Within LAK on r2SCAN geometries, an O atom (of a hydroxyl; neighbours In at 2.22 Å (which has 6 O), In at 2.24 Å (3 O), Zn at 2.24 Å (5 O); H at 0.967 Å; 0.97 Å from the defect) at interstitial H (charge -1; as a hydroxyl; nearest metals Zn at 2.5 Å, In at 2.5 Å, In at 2.7 Å, Zn at 2.7 Å and Zn at 2.8 Å) in amorphous InGaZnO4 (cooled at 270 K/ps) (remark: such values missed their lab check; a learned potential made the glass; the structure isn't a minimum in HSE06; it may ionize in a larger cell; metals trap two of the electrons, and in HSE06 such forms are almost never as stable as charge +1; includes a lasting rearrangement of the glass) is found to have a ¹⁷O quadrupole coupling C_Q (eQV_zz/h) of -6.51 MHz and an asymmetry parameter η of the electric field gradient tensor of 0.32.